{"formula": "cubic InNiSb(110) surface", "sg": "F-43m, cubic", "case": "8.7 Å thin film", "xc": "LDA", "average DOS within approximately ±0.2 eV of the Fermi level [states/eV per atom]": 0.344}
{"formula": "Au3Ag", "sg": "P63/mmc", "case": "(0001) surface, 9.6 Å film", "xc": "SevenNet-l3i5 (machine-learned potential)", "γ_surf [J/m²]": 0.64}
{"formula": "orthorhombic Ag2Cu3Al8(110) surface", "sg": "Cmmm, orthorhombic", "case": "20.5 Å thin film", "xc": "HSEsol", "computed electronic band gap [eV]": 0.00}
{"formula": "ScPtNiGa", "sg": "P63mc", "case": "(11-20) surface, 10.4 Å film", "xc": "PBEsol", "γ_surf [J/m²]": 1.69}
{"formula": "tetragonal Zr2Pd9Al", "sg": "P4/mmm, tetragonal", "case": "point defect Ta_Zr, sublattice concentration 1/4", "xc": "mBEEF", "remark": "doubtful: it includes the strain energy of another functional's geometry", "substitution energy [eV]": 1.40}
{"formula": "orthorhombic TaNb2N3", "sg": "Imm2, orthorhombic", "case": "neutral point defect V_Ta, periodic cell with 24 atoms", "xc": "TPSS", "average DOS within approximately ±0.4 eV of the Fermi level [states/eV per atom]": 0.287}
{"formula": "Pd3AgCuAu3In4", "sg": "P3m1", "xc": "AM05", "average DOS within approximately ±0.4 eV of the Fermi level [states/eV per atom]": 0.324}
{"formula": "pyrite-type ruthenia", "case": "vanadium-for-Ru substitution, sublattice concentration 1/8", "xc": "r2SCAN", "substitution energy [eV]": -3.42}
{"formula": "monoclinic Ni7RhPd2", "sg": "C2, monoclinic", "xc": "PBEsol+DMFT", "largest paramagnetic-state d-shell local moment at long times [μB]": 0.483, "largest instantaneous d-electron local moment [μB]": 1.243, "quasiparticle mass enhancement": 2.242}
{"formula": "monoclinic W2S3Se", "sg": "Pc, monoclinic", "case": "neutral point defect S_W (next to 4 S and 2 Se), periodic cell with 48 atoms", "xc": "r2SCAN+D3(BJ)", "computed largest eigenvalue gap in the neighborhood of the Fermi level [eV]": 0.424, "computed occupied-unoccupied gap [eV]": 0.424}
{"formula": "monoclinic AlGa3Sb4O16", "sg": "C2, monoclinic", "xc": "HSE06", "remark": "doubtful: it includes the strain energy of another functional's geometry", "formation energy referenced to the Pnc2 phases of GaSbO4 and AlSbO4 [meV/atom]": 1.501}
{"formula": "monoclinic CdZn4Se2Te3", "sg": "Cm, monoclinic", "case": "point defect P_Te (next to 3 Cd and 1 Zn), sublattice concentration 1/9", "xc": "PBEsol", "remark": "doubtful: the moment doesn't fit the electron count, so bands are partly filled on this k-mesh", "net spin magnetisation per cell [μB]": 0.505, "maximum local spin moment [μB]": 0.085}
{"formula": "tetragonal RuRh3", "sg": "I4/mmm, tetragonal", "xc": "r2SCAN+rVV10", "average DOS within approximately ±0.2 eV of the Fermi level [states/eV per atom]": 1.189, "average band velocity magnitude at EF [10⁵ m/s]": 5.016}
{"formula": "tetragonal LaPtAuSi2(100) surface", "sg": "P4/nmm, tetragonal", "case": "6.5 Å thin film", "xc": "PBEsol", "average DOS within approximately ±0.2 eV of the Fermi level [states/eV per atom]": 0.580}
{"formula": "CdI2-type hafnium(IV) telluride", "case": "point defect W_Hf, sublattice concentration 1/9", "xc": "r2SCAN", "average DOS within approximately ±0.4 eV of the Fermi level [states/eV per atom]": 0.348}
{"formula": "tetragonal Yb2NbAsO8", "sg": "I-4m2, tetragonal", "xc": "TPSS", "cell volume per atom [Å³ per atom]": 13.5}
{"formula": "monoclinic Mo2Cr3C2", "sg": "C2/m, monoclinic", "xc": "HSE06", "average DOS within approximately ±0.4 eV of the Fermi level [states/eV per atom]": 0.467}
{"formula": "tetragonal Na2CdGeO4", "sg": "I-4, tetragonal", "xc": "PBEsol", "reciprocal of the direction-averaged inverse hole effective mass [mₑ]": 2.855, "G_VRH [GPa]": 21.15, "modulus of elasticity (Hill average) [GPa]": 57.40, "c11 [GPa]": 98.65, "c12 [GPa]": 48.86}
{"formula": "tetragonal ZrMo2Ga4", "sg": "I4/mmm, tetragonal", "xc": "LAK", "average DOS within approximately ±0.4 eV of the Fermi level [states/eV per atom]": 0.477}
{"formula": "tetragonal Ir3Si(101) surface", "sg": "I4/mcm, tetragonal", "case": "6.6 Å thin film", "xc": "r2SCAN", "average DOS within approximately ±0.2 eV of the Fermi level [states/eV per atom]": 0.781}
{"formula": "cubic CmPt2", "sg": "Fd-3m, cubic", "xc": "LDA", "average DOS within approximately ±0.4 eV of the Fermi level [states/eV per atom]": 0.637, "DOS spin polarization near EF [%]": -19.84, "maximum local spin moment [μB]": 6.635}
{"formula": "ScGeBiTe4", "case": "point defect Cl_Te (next to 3 Bi) in a sheet, sublattice concentration 1/16", "xc": "PBEsol", "remark": "doubtful: the moment doesn't fit the electron count, so bands are partly filled on this k-mesh", "net spin magnetisation per cell [μB]": 0.580, "maximum local spin moment [μB]": 0.044}
{"formula": "tetragonal BaZnGa2Al", "sg": "I-4m2, tetragonal", "xc": "PBEsol+U", "average DOS within approximately ±0.4 eV of the Fermi level [states/eV per atom]": 0.354}
{"formula": "TiV2Mo", "case": "(110)-oriented film, ~9 Å thick, outermost Ti replaced by Ta", "xc": "PBEsol", "mean nearest-neighbour (NN) spacing [Å]": 2.543, "thickness excluding van der Waals radii [Å]": 6.569, "nearest-neighbour distance from a substitution site to the rest of the slab [Å]": 2.649}